First-principles data

Within CCSD(T)//PBE0-D3(BJ), the gas-phase reaction WO2F2 + H2 → WO2HF + HF (remark: not checked against measurements) is found to have a reaction enthalpy at 298 K of 111.5 kJ mol⁻¹. Within CCSD(T)//ωB97X-D3(BJ), gaseous Ru(NH2)2 (name: diamidoruthenium) (remark: not checked against measurements; a ground state's spin is unsure; a structure keeps a stray imaginary mode) is found to have an electron affinity (adiabatic) of 1.31 eV. Within vdW-DF2, Mo(CO)₆ adsorbed on TiN(111) with a full monolayer of O at the next N lattice sites and 1/3 ML H bonded to the O (1.08 intact molecules per nm²) (remark: not checked against measurements; an idealized termination) is found to have an adsorption energy, negative when adsorption is favourable of -0.50 eV. Within HSE06 on r²SCAN geometries, an O atom (bonded to 4 In; 3.74 Å from the defect) at interstitial H (charge -1; as a hydroxyl; nearest metals In at 2.4 Å, In at 2.5 Å, In at 2.5 Å, In at 2.6 Å and In at 3.1 Å) in amorphous In-Ga-Zn-O (In:Ga:Zn = 10:1:1) (remark: such values missed their lab check; a learned potential made the glass; it may ionize in a larger cell; metals trap two of the electrons, and in HSE06 such forms are almost never as stable as charge +1; includes a lasting rearrangement of the glass) is found to have a ¹⁷O C_Q of -2.80 MHz. an isolated pair of neutral Zr and I atoms (lowest electronic state found, classical scattering by the repulsive part of the potential, by centre-of-mass energy) was studied in scalar-relativistic MP2 (remark: not checked against measurements; less sure, as one determinant describes the pair poorly), where its momentum-transfer cross section at 100 eV equals 5.78 Å², its momentum-transfer cross section at 300 eV equals 3.55 Å², its momentum-transfer cross section at 1000 eV equals 1.91 Å² and its momentum-transfer cross section at 3000 eV equals 1.03 Å². adsorbed CH₃NH₂ on Ir(111) was studied in r²SCAN+rVV10//rev-vdW-DF2 (remark: the same calculation in rev-vdW-DF2 missed its lab check), where its surface binding energy of the adsorbate, Eb (negative if bound) equals -1.73 eV and its E_f [CH₄(g)/NH₃(g)/H₂(g) reference] equals -0.59 eV. A Si dangling bond (backed by three O) (charge 0; spin moment 1 μB; 5.9 Å into the amorphous SiO2 from the interface; nearest its centre are Si at 0.0 Å, O at 1.6 Å and O at 1.6 Å) in a stack of nitrided SiO₂ on (001) silicon was studied in PBEsol on HSE06 geometries (remark: atoms' shifts narrowly missed their lab check; one small model of the interface), where its defect-induced initial-state Si 2p CLS of a single atom at 0.0 Å from the centre of the defect equals 0.32 eV, its mean defect-induced chemical shift of the oxygen 1s binding energy (initial state, 3 atoms at 1.6 Å from the defect centre) equals 0.12 eV, its defect-induced initial-state Si 2p CLS of a single atom at 2.9 Å from the centre of the defect equals 0.03 eV, its defect-induced initial-state Si 2p CLS of a single atom at 3.1 Å from the centre of the defect equals 0.02 eV, its defect-induced initial-state Si 2p CLS of a single atom at 3.2 Å from the centre of the defect equals 0.01 eV and its defect-induced initial-state O 1s CLS of a single atom at 3.2 Å from the centre of the defect equals 0.01 eV. The I_P defect in zinc-blende InP in F4̄3m (1×10²⁰ cm⁻³ of defects in the +2 charge state, neglecting phonon-carrier scattering) was studied in r²SCAN + T-matrix and Boltzmann transport (remark: this method missed its lab check on dopants that give free carriers), where its lattice thermal conductivity at 300 K with defect scattering from the mass difference only equals 32.3 W/m·K. Within r²SCAN + SOC, InRuSc₂ in P4/mmm (remark: not checked against measurements) is found to have a ρλ along the a axis at constant λ of 23.9 ×10⁻¹⁶ Ω m², a c-axis ρ₀λ figure of merit in the constant-mean-free-path approximation of 12.4 ×10⁻¹⁶ Ω m² and a direction-averaged ρ₀λ product (constant mean free path approximation) of 18.3 ×10⁻¹⁶ Ω m². L21 AlHfNi₂ was studied in r2SCAN meta-GGA (remark: not checked against measurements), where its Ni d-orbital share of the PDOS at EF equals 52 %. The Sn_Si defect in α-quartz O₂Si in P3₂21 (charge -1, spin 1/2, about C1 symmetry, nucleus: O with 1 Si at 1.59 Å and 1 Sn at 2.07 Å, 2.07 Å from the atom with the most spin) was studied in PBEsol on HSE06 geometries (remark: a lower, rearranged state exists), where its ¹⁷O isotropic hyperfine coupling constant equals -107 MHz, its ¹⁷O anisotropic hfi parameter (A∥ − a)/2 equals -29.9 MHz, its nuclear quadrupole coupling constant of ¹⁷O equals 3.61 MHz and its N↑ − N↓ in the atom's Voronoi cell equals 0.190 electrons. the reaction Al(CH3)3* → Al(CH3)2* + CH3* on Al/Ni-terminated NiAl(110) precovered with 8.5 CO per nm² (simulation cell of 0.94 nm² in the surface plane) was studied in optB88-vdW//rev-vdW-DF2 (remark: the same calculation in rev-vdW-DF2 missed its lab check on clean surfaces' barriers; the barrier may be far too high, as the top wasn't joined to the reactant; no saddle, as the path falls straight to the products), where its energy of the highest point on the proposed reaction path with respect to the isolated adsorbed products equals 0.37 eV. the gas-phase reaction As(NEt2)3 + H2O → As(NEt2)2(OH) + HNEt2 was studied in ωB97M-V//PBE0-D3(BJ) (remark: not checked against measurements; the barrier from the reactants' complex may be much higher), where its enthalpy of activation, ΔH‡, at T = 298 K for a single step, with separated reactants as the zero of enthalpy equals 68.0 kJ mol⁻¹, its single-step Gibbs energy of the transition state relative to separated reactants at 298 K and 1 bar equals 119 kJ mol⁻¹, its single-step Gibbs energy of the transition state relative to separated reactants at 500 K and 1 bar equals 152 kJ mol⁻¹ and its single-step Gibbs energy of the transition state relative to separated reactants at 700 K and 1 bar equals 185 kJ mol⁻¹. Within r²SCAN+rVV10, the reaction Si-Si + HF → Si-F + H-Si of one molecule with one Si-Si bond in non-crystalline SiC hydrogenated to 42 at.% H (cell formula Si₄₀C₄₄H₆₀) (at one 2.4 Å bond selected for low transition-state energy, attacked Si coordinated by 3 C and 1 Si, leaving Si by 3 C and 1 Si, its other bonds at 96°, 101° and 118° to the breaking bond) (remark: not checked against measurements; the glass is a bond-switching model) is found to have a ΔE(free molecule + empty glass → pre-reaction complex) of -0.41 eV. wurtzite Al₀.₇₅Sc₀.₂₅N doped with 8.33% Y on the cation sites ((0001) growth plane, 0% biaxial strain, disorder represented by a single quasi-random Al₃₂Sc₁₂Y₄N₄₈ supercell) was studied in DFT-LDA (remark: not checked against measurements), where its longitudinal wave velocity along the c axis at constant electric displacement equals 8.49 km/s. The reaction B-O + H2O → B-OH + H-O of one molecule with one B-O bond in borophosphosilicate glass with three B and two P to 14 Si (modelled as Si28B6P4O75) (at one 1.36 Å bond picked for a low product, with the attacked B bonded to 3 O, and the leaving O to 1 B and 1 Si at an angle of 149° to the bond) was studied in r²SCAN+rVV10 (remark: the glass is a bond-switching model; other bonds change too), where its zero-point vibrational energy correction to the reaction energy (isolated molecule and bare glass as reactants) equals 0.12 eV. the polar o-phase of HfO₂ (Pca2_1) with Sn substituting 3.12% of the cations and 1.56% of the O sites left vacant without charge compensation (zero stress, single Hf₃₁SnO₆₃ SQS, homogeneous polarization switching via Pbcm, O ions crossing the cation planes) was studied in r²SCAN+rVV10 (remark: this method missed its lab check; real films switch at far lower fields), where its intrinsic coercive field for forward switching, from the steepest slope of the energy path equals 16.1 MV/cm and its intrinsic coercive field from max. dE/dP along the path, backward switching equals 16.1 MV/cm. Within rev-vdW-DF2, Co(0001) slab with a C₂H₅ adsorbate layer (simulation cell of 0.85 nm² in the surface plane) is found to have a work function Φ at 4.7 nm⁻² of 3.58 eV, a mean Bader charge per adsorbate at 4.7 per nm² of -0.38 e, a work function Φ at 5.9 nm⁻² of 3.51 eV, a mean Bader charge per adsorbate at 5.9 per nm² of -0.38 e, a work function Φ at 8.2 nm⁻² of 3.52 eV and a mean Bader charge per adsorbate at 8.2 per nm² of -0.35 e. The Pt_Hf defect in ordered Hf₀.₅Zr₀.₅O₂ in Pc (net spin moment: 0 μB for charge 0, 1 μB for charge -1) was studied in HSE06 hybrid DFT (remark: such values missed their lab check), where its photoluminescence linewidth at 0 K for recombination of a conduction-band electron with the defect in charge state 0 equals 0.59 eV. Within r2SCAN meta-GGA, the Na_Ga defect in wurtzite GaN (net spin moment: 3 μB for charge +1, 2 μB for charge 0) (remark: the spin is unsure; this method missed its lab check) is found to have a transition level ε(+1/0) measured from the VBM of 0.10 eV and a transition level ε(+1/0) measured down from the CBM of 2.27 eV. Er-doped polar orthorhombic Hf₀.₅Zr₀.₅O₂ (Pca2₁) with Er on 12.5% of cation sites and charge-compensating vacancies on 3.12% of O sites (0 GPa, Hf₁₄Zr₁₄Er₄O₆₂ quasirandom supercell, single configuration) was studied in HSE06 on r²SCAN+rVV10 geometries (remark: not checked against measurements; 4f levels left out), where its calculated Eg (counting any defect levels) equals 5.3 eV. Within rev-vdW-DF2, the reaction Al(CH3)2Cl* + TaBr5* → Al(CH3)2BrCl* + TaBr4* on Al-terminated Al3Ta(110) (remark: this method missed its lab check; further bonds break past the saddle) is found to have an E_act vs. separately adsorbed reactants of 0.77 eV. The reaction Ga (adatom) + In (top layer) → Ga (top layer) + In (adatom) (an adatom's exchange into the top layer) on clean InP (110) (1.47 nm² slab cell) was studied in transition-state theory on rev-vdW-DF2//r²SCAN+rVV10 (remark: not checked against measurements), where its log10[k(400 °C)/s⁻¹] equals 4.6, its log10[k(550 °C)/s⁻¹] equals 6.0 and its log10[k(700 °C)/s⁻¹] equals 7.0. Within scalar-relativistic r²SCAN, an isolated neutral Be–Lu atom pair (putative electronic ground state) is found to have a highest occupied molecular orbital (HOMO) energy at r = 0.45 Å of -4.57 eV, a highest occupied molecular orbital (HOMO) energy at r = 0.5 Å of -4.32 eV, a highest occupied molecular orbital (HOMO) energy at r = 0.6 Å of -3.96 eV, a highest occupied molecular orbital (HOMO) energy at r = 0.7 Å of -3.77 eV, a highest occupied molecular orbital (HOMO) energy at r = 0.8 Å of -3.74 eV and a highest occupied molecular orbital (HOMO) energy at r = 0.9 Å of -3.80 eV.